crystal & symmetry & theory & remark & magnetic moment [μB per atom] & experimental value \\
\hline
wurtz-stannite Li$_{2}$CdGeO$_{4}$ & - & HSEsol & - & 0.0 & - \\
A15 Ti$_{3}$Pt & - & r2SCAN & the magnetic order is undecided & 0.1 & - \\
Mn$_{2}$Pt$_{6}$B & Fm$\bar{3}$m, No. 225 & r2SCAN & the magnetic order is undecided & 1.1 & - \\
CsGaSb2 & Cmme & r²SCAN+rVV10 & - & 0.0 & - \\
RbY$_{5}$Te$_{14}$ & C2/c, No. 15 & r²SCAN+rVV10 & - & 0.0 & - \\
SrYRh$_{2}$ & Pmmn, No. 59 & PBEsol & - & 0.0 & - \\
zinc selenate & I$\bar{4}$, No. 82 & r2SCAN & - & 0.0 & - \\
antiperovskite Mn$_{3}$SnN & Pm$\bar{3}$m, No. 221 & r2SCAN & the magnetic order is undecided & 0.0 & saturation moment per atom = 0.396 μB (perovskite, ferromagnetic, per Mn atom) \\
Ba2FeS4 & Pnma & HSE06+D3 & - & 0.0 & - \\
Mg$_{3}$Ga$_{2}$P$_{4}$ & P$\bar{4}$2m, No. 111 & r2SCAN & - & 0.0 & - \\
Tl2SiF6 & P-3m1 & r2SCAN & - & 0.0 & - \\
Ga7TcSi8O28 & P2 & r2SCAN & the magnetic order is undecided & 0.0 & - \\
NaBa$_{3}$Cu$_{2}$Se$_{3}$F$_{3}$ & Pmmn, No. 59 & HSE06 & - & 0.0 & - \\
L12 Pd$_{3}$Au & Pm$\bar{3}$m, No. 221 & r2SCAN & the magnetic order is undecided & 0.2 & - \\
Rb$_{3}$Lu$_{2}$Sc$_{7}$Te$_{12}$ & C2/m, No. 12 & PBEsol & - & 0.0 & - \\
Hf$_{3}$Os$_{2}$Pb$_{2}$ & I4/mmm, No. 139 & r2SCAN & - & 0.0 & - \\
Pt$_{3}$AuBi$_{5}$Te$_{3}$ & P3m1, No. 156 & r²SCAN+D4 & - & 0.0 & - \\
Ag2BeSiS4 & I-4 & r2SCAN & - & 0.0 & - \\
Cs$_{2}$NiAs$_{2}$ & Cmcm, No. 63 & r2SCAN & - & 0.0 & - \\
Sc$_{2}$GeS$_{4}$ & Fd$\bar{3}$m, No. 227 & r2SCAN & - & 0.0 & - \\
SeO2 & Pbcm & r2SCAN & - & 0.0 & - \\
magnesium niobate & C2, No. 5 & PBEsol & - & 0.0 & - \\
TlSnNb$_{2}$S$_{4}$ & P$\bar{3}$m1, No. 164 & PBEsol & - & 0.0 & - \\
Ca$_{5}$Bi$_{2}$O$_{2}$ & Imma, No. 74 & r2SCAN & - & 0.0 & - \\